## the reaction N2H4* → NH2NH* + H* on Mo(321) precovered with 7.2 Cl per nm², 1.11 nm² cell
harmonic transition-state theory on r2SCAN+rVV10//rev-vdW-DF2 results
remark: the same calculation in rev-vdW-DF2 missed its lab check on clean surfaces' barriers; any barrier to entering the layer is left out
log₁₀ of the reaction probability per gas-surface collision at 300 °C, without blocking by the layer: 0.0

## loss of one H atom from adsorbed CH3OH to the Ru(0001) surface, leaving CH2OH* and H*, at a CO precoverage of 5.9 per nm², A = 1.02 nm²
harmonic transition-state theory on rev-vdW-DF2 results
remark: this method missed its lab check on clean surfaces' barriers; any barrier to entering the layer is left out
log₁₀ of the reaction probability per gas-surface collision at 300 °C, without blocking by the layer: -1.7

## reaction chd* → cyclo[CH2CHCHCHCHCH]* + H* on Ir(111) precovered with 2.9 CH2CHCH2 per nm², 1.03 nm² cell, chd: 1,3-cyclohexadiene
harmonic transition-state theory on r2SCAN+rVV10//rev-vdW-DF2 results
remark: the same calculation in rev-vdW-DF2 missed its lab check on clean surfaces' barriers; the layer rearranges into a higher form than its reference, and a lower one may exist; any barrier to entering the layer is left out; may be too fast, as any rise to the separated fragments isn't counted
log₁₀ of the reaction probability per gas-surface collision at 300 °C, without blocking by the layer: 0.0